Within ωB97X-D3(BJ), HfI4 + (CH3)2NNH2 → Hf(CH3N(CH3)NH)I3 + HI (protonolysis, gas phase) is found to have a transition-state entropy at 298 K and 1 bar (relative to the separated reactants, singlet path, step 1 of 2) of -181.3 J/(mol K) and a zero-point contribution to the transition-state enthalpy (relative to the separated reactants, singlet path, step 1 of 2) of 2.4 kJ/mol.
Within ωB97X-D3(BJ), the gas-phase ligand-exchange reaction WBr5 + TiCl4 → WBr4Cl + TiBrCl3 is found to have a transition-state entropy at 298 K and 1 bar (relative to the separated reactants, doublet path, step 2 of 2) of -192.3 J/(mol K) and a zero-point contribution to the transition-state enthalpy (relative to the separated reactants, doublet path, step 2 of 2) of 2.5 kJ/mol.
the gas-phase ligand exchange Ni(EtCp)2 + AlCl3 → Ni(EtCp)Cl + Al(EtCp)Cl2 was studied in ωB97X-D3(BJ), where its transition-state entropy at 298 K and 1 bar (relative to the separated reactants, triplet path, step 1 of 2) equals -198.1 J/(mol K) and its zero-point contribution to the transition-state enthalpy (relative to the separated reactants, triplet path, step 1 of 2) equals 3.4 kJ/mol.
the reaction IrCl3(g) + SiH2Cl2(g) → Ir(SiHCl2)Cl2(g) + HCl(g) was studied in ωB97X-D3(BJ), where its transition-state entropy at 298 K and 1 bar (relative to the separated reactants, triplet path, step 2 of 2) equals -162.0 J/(mol K) and its zero-point contribution to the transition-state enthalpy (relative to the separated reactants, triplet path, step 2 of 2) equals -5.2 kJ/mol.
Within ωB97X-D3(BJ), the vapor-phase oxidative addition (OA) step IrCl3 + CH4 → IrH(CH3)Cl3 is found to have a transition-state entropy at 298 K and 1 bar (relative to the separated reactants, triplet path) of -141.3 J/(mol K) and a zero-point contribution to the transition-state enthalpy (relative to the separated reactants, triplet path) of -3.1 kJ/mol.
Within ωB97X-D3(BJ), the gas-phase ligand-exchange reaction IrCl(CO)3 + SiH(CH3)3 → IrH(CO)3 + SiCl(CH3)3 is found to have a transition-state entropy at 298 K and 1 bar (relative to the separated reactants, singlet path, step 2 of 2) of -186.2 J/(mol K) and a zero-point contribution to the transition-state enthalpy (relative to the separated reactants, singlet path, step 2 of 2) of 4.5 kJ/mol.
the protonolysis reaction Ta(CH3)3Cl2(g) + N2H4(g) → Ta(NH2NH)(CH3)3Cl(g) + HCl(g) was studied in ωB97X-D3(BJ), where its transition-state entropy at 298 K and 1 bar (relative to the separated reactants, singlet path, step 2 of 2) equals -175.5 J/(mol K) and its zero-point contribution to the transition-state enthalpy (relative to the separated reactants, singlet path, step 2 of 2) equals -5.4 kJ/mol.
Within ωB97X-D3(BJ), the gas-phase protolysis Ru(CH2CHCH2)2(cod) + HI → Ru(CH2CHCH2)(cod)I + CH3CHCH2 (cod: 1,5-cyclooctadiene) is found to have a transition-state entropy at 298 K and 1 bar (relative to the separated reactants, singlet path, step 1 of 2) of -144.9 J/(mol K) and a zero-point contribution to the transition-state enthalpy (relative to the separated reactants, singlet path, step 1 of 2) of 2.8 kJ/mol.